Simulation summary

Formula & Space group & Method & Plasma frequency [eV] & Rms Fermi velocity [×10⁵ m/s] & Resistivity times mean free path [×10⁻¹⁶ Ω m²] & Lowest plasma frequency [eV] & Highest plasma frequency [eV] & Resistivity times mean free path along best axis [×10⁻¹⁶ Ω m²] \\
\hline
Pu2Au3Al4Si2 & Cmmm & r²SCAN & 2.29 & 2.43 & 27.0 & 1.49 & 2.90 & 17.7 \\
Ca2Rh4ZnGa3 & P-4m2 & r²SCAN & 3.59 & 5.29 & 21.0 & 2.94 & 3.88 & 18.3 \\